Simulation summary

## (111)-oriented SrZrO₃/BaZrO₃ perovskite superlattice, cation planes alternating 3 then 1, stress-free, P21, a ≤ b ≤ c in pseudocubic axes, single domain at 0 K, constant-strain (clamped)
DFT (PBEsol) results
remark: not checked against measurements; the cell is polar, so this may be a frozen ferroelectric's response
dielectric constant κ normal to the layers, averaged over the field range ±1 MV/cm: 42.6
induced dipole moment per unit volume perpendicular to the layers at 1 MV/cm: 3.68 μC cm⁻²
energy storage density at 1 MV/cm perpendicular to the layers: 1.84 J/cm³

## amorphous In-Ga-Zn oxide (In:Ga:Zn = 2:1:3), O atom (of a hydroxyl; neighbours Zn at 1.98 Å (which has 4 O), Zn at 2.00 Å (4 O), Zn at 2.09 Å (4 O); H at 1.022 Å; 1.02 Å from the defect) at interstitial H (charge +1; as a hydroxyl; nearest metals Zn at 2.3 Å, Zn at 2.3 Å, Zn at 2.7 Å, Zn at 2.7 Å and Ga at 2.8 Å), 1 eV broadening, energy scale calibrated to ZnO's measured peak
r2SCAN with half a core hole results
remark: such values missed their lab check; a learned potential made the glass
onset energy of the oxygen K-edge NEXAFS spectrum at the 0.25 Mb level: 533.27 eV
intensity-weighted mean energy of the O K-edge absorption (528–548 eV): 540.43 eV
position of the 1st of 2 absorption peaks at the O K edge: 536.5 eV
energy of the 2nd of 2 maxima in the oxygen K-edge X-ray absorption spectrum: 541.9 eV

## GaAl3P4 (space group P-43m), interstitial Ni, an ordered alloy
r2SCAN with HSE06 band edges results
remark: a lower state may be missing
ZPL position for electron capture by a center of charge +1: 1.61 eV
reorganization energy for electron capture by the q = +1 defect: 0.16 eV
mean phonon energy of the q → q − 1 electron-capture transition with q = +1: 38 meV
lower bound on the Huang–Rhys factor S for electron capture in charge state +1: 4.2
classical barrier for nonradiative electron capture in the +1 charge state: 3.29 eV
PL FWHM (300 K, electron capture, initial charge +1): 0.23 eV

## amorphous phase of In-Ga-Zn-O with 1:4:1 cation stoichiometry, Ga atom (bonded to 4 O; 3.01 Å from the defect) at interstitial H (charge -1; as a hydroxyl; nearest metals Zn at 2.3 Å, Ga at 2.3 Å, In at 2.5 Å, Ga at 2.8 Å and Ga at 3.0 Å)
r2SCAN meta-GGA results
remark: such values missed their lab check; a learned potential made the glass; metals trap two of the electrons, and in HSE06 such forms are almost never as stable as charge +1
⁷¹Ga C_Q: 14.9 MHz
quadrupole asymmetry parameter η: 0.23

## wurtzite BeO (space group P63mc), interstitial Pt
HSE06 hybrid DFT results
minimum Pt–Be interatomic distance in charge state -4: 2.02 Å

## rutile stannic oxide (space group P4₂/mnm), Sn-site Os (Os_Sn), net magnetization 3 μB (q = +1), 2 μB (q = 0)
r2SCAN meta-GGA results
remark: such energies were too low in their lab check
vertical photoionization energy for electron emission from charge state 0: 0.96 eV
vertical emission energy for radiative hole capture at charge state 0: 0.82 eV

## the fourth intermediate in the aqueous cleavage of the Si-O bond of SiF3-OSi(OH)3 (a cluster model of SiO2) by acid hydrolysis with H3O⁺, 2 further explicit waters, etchant at 1 mol/L, associative path; at this point: adduct
B3LYP-D4/C-PCM results
d(Si–O) for the bond to the leaving group: 2.087 Å

## amorphous In-Ga oxide (In:Ga = 1:5), O atom (neighbours Ga at 1.96 Å (which has 4 O), Ga at 1.97 Å (4 O), In at 2.18 Å (5 O), In at 2.38 Å (6 O); 2.25 Å from the defect) at an O vacancy (charge +2; the missing O was bonded to 1 In and 2 Ga; nearest metals Ga at 2.1 Å, In at 2.3 Å, Ga at 3.1 Å, Ga at 3.5 Å and In at 3.6 Å)
HSE06 ΔSCF on r2SCAN geometries results
remark: not checked against measurements; a learned potential made the glass; without the cell's charged background, about 0.2 eV higher per unit of positive charge
O 1s core-level binding energy shift relative to the O average in the defect-free film: 1.16 eV